r2SCAN+rVV10+SOC gives the neutral Va_Te defect (next to 2 Mg, 3 Pb and 1 Sn) in triclinic MgPb₃Sn₂Te₆ in P1̄ (36-atom cell, from the pure elements) (remark: doubtful: it includes the strain energy of another functional's geometry) a ΔE_f of 2.16 eV.
r2SCAN+SOC gives the neutral Va_Mo defect (site 2 of 2) in monoclinic TaWMo₂N₄ in C2 (24-atom cell, from the pure elements) (remark: doubtful: it includes the strain energy of another functional's geometry) a ΔE_f of -1.55 eV.
r2SCAN meta-GGA predicts that the neutral Va_Ba defect in tetragonal Ba₂TiRuO₆ in I4/mmm (30-atom cell, from the pure elements) has a ΔE_f of 6.96 eV.
HSE06 hybrid DFT gives the neutral Va_Au defect (site 4 of 4) in tetragonal Ba₂Au₅As₃ in P4̄m2 (30-atom cell, from the pure elements) (remark: doubtful: it includes the strain energy of another functional's geometry) a ΔE_f of 0.43 eV.
DFT (PBEsol) gives the neutral Va_Sn defect in rhombohedral AuCu₂Sn₃ in R3̄c (24-atom cell, from the pure elements) a ΔE_f of 1.70 eV.
SCAN+rVV10 gives a neutral Sc interstitial in Sc6As5Se in C2/m (36-atom cell, from the pure elements) (remark: doubtful: it includes the strain energy of another functional's geometry) a ΔE_f of 4.31 eV.
r2SCAN meta-GGA gives the neutral Va_Si defect in tetragonal NpNi₂Si₂ in I4/mmm (40-atom cell, from the pure elements) (remark: doubtful) a ΔE_f of 1.98 eV.
r2SCAN meta-GGA predicts that a neutral Ca-on-Au antisite in Ca3Mg2Au3 in P-31m (48-atom cell, from the pure elements) has a ΔE_f of 2.68 eV.